First-principles data

When an added Sb atom (bonded to 2 Ge at 2.59 to 2.60 Å and 1 Si at 2.63 Å; 0.2 Å into the Si0.75Ge0.25 from the Si0.75Ge0.25/SiO2 interface at the channel's lower face) at a Si dangling bond (backed by two Ge and one Si) with Sb in place of the Si (charge 0; 0.2 Å into the Si0.75Ge0.25 from the Si0.75Ge0.25/SiO2 interface at the channel's lower face) in a stack of HfO2/SiO2 on Si0.75Ge0.25(001) pseudomorphically strained to Si is calculated with r2SCAN ΔSCF on HSE06 geometries (remark: atoms' shifts narrowly missed their lab check; one small model of the interface; the alloy is an ordered stand-in), the Sb 3d binding energy measured from the Si0.75Ge0.25 valence-band maximum minus that of gaseous SbH3 measured from the vacuum level is -7.88 eV.